Calculated properties

We ran r²SCAN on rhombohedral Bi3 In3 S1 Se7 (R3m, #160) (biaxial ε∥ = +1.5%, (11-20) plane) and found that its density of states within about 0.4 eV of the Fermi energy is 0.242 states/eV per atom.
We ran r²SCAN on Ti2WRuN4 (P-6m2) and found that its mean atomic volume is 10 Å3/atom.
We ran PET-OMat-S+D3(BJ) (machine-learned potential) on trigonal ordered In0.125Ga0.875Te0.375Se0.625 (P3m1, #156) (remark: without LO-TO splitting) and found that its highest Γ-point phonon frequency is 287 1/cm.
We ran HSE12 on orthorhombic barium iron platinum phosphide BaFePtP2 (F222, #22) (-3% axial strain in the [110] direction) and found that its density of states within about 0.4 eV of the Fermi energy is 0.328 states/eV per atom and its largest on-site spin moment is 3.180 Bohr magnetons.